- C dangling bond (backed by three Si, a C adatom over a second-layer C) with N in place of the C near the interface of SiO2 on the polar faces of 4H-SiC, 0.4 Å into the amorphous SiO2 from interface 1, the Si face, (0001), of 4H-SiC against SiO2: r2SCAN (remark: one site in one model; includes a wider rearrangement of the stack; the same calculation in HSE06 missed its lab check) +1/0 CTL referenced to the 4H-SiC VBM 0.84 eV, 0/-1 CTL referenced to the 4H-SiC VBM 1.61 eV